First-principles data

- a-InGaZnO4 (cooling rate 3 K/ps), O atom (bonded to 2 Ga and 2 Zn; 3.39 Å from the defect) at interstitial H (charge -1; as a hydroxyl; nearest metals Ga at 2.4 Å, Zn at 2.5 Å, Zn at 2.6 Å, In at 2.7 Å and In at 2.8 Å): LAK on r2SCAN geometries (remark: such values missed their lab check; a learned potential made the glass; metals trap two of the electrons, and in HSE06 such forms are almost never as stable as charge +1; includes a lasting rearrangement of the glass) C_Q(¹⁷O) 2.54 MHz